1. ordered Mg₀.₅Cd₀.₅S [R32], (011̄2) facet: r²SCAN ionization energy 6.19 eV
2. La₂AlRhO₆ [P2₁/c], (211̄) facet: r²SCAN ionization energy 4.95 eV
3. MgZn(CN2)2 [I212121], (110) surface: r²SCAN ionization energy 6.52 eV
4. copper pyrovanadate (Cu₂V₂O₇) [P1̄], (001) facet: r²SCAN+U+rVV10 ionization energy 7.36 eV
5. PbHfO₄ [P2/c], (010) facet: r²SCAN ionization energy 7.25 eV
6. LaAl3C3 [P63/mmc], (10-10) surface: r²SCAN+rVV10 ionization energy 3.62 eV
7. NiFe2O4 [Imma], (120) surface: r²SCAN ionization energy 5.11 eV
8. HgCd₃Te₂Se₂ [Pmn2₁], (010) facet: r²SCAN+rVV10 ionization energy 5.49 eV
9. ordered Sr₀.₅Ca₀.₅S [R3̄m], (101̄4) facet: r²SCAN+rVV10 ionization energy 4.89 eV
10. KLu₂CuS₄ [Cmcm], (130) facet: r²SCAN ionization energy 4.51 eV
11. gallium oxybromide (GaOBr) [Pca2₁], (010) facet: r²SCAN+rVV10 ionization energy 7.18 eV
12. Y₆Mg₆N₄Se₇Br₂F₂ [C2/m], (203̄) facet: r²SCAN ionization energy 4.78 eV
13. gamma-tricalcium phosphate, (0001) facet: r²SCAN ionization energy 4.87 eV
14. Na4Cu6Mg2As4S13 [I-42m], (100) surface: r²SCAN ionization energy 4.16 eV
15. NaLiSb₂Se₄ [Imma], (110) facet: r²SCAN+rVV10 ionization energy 4.67 eV
16. o-silicon diphosphide [Pnma], (001) facet: r²SCAN ionization energy 5.92 eV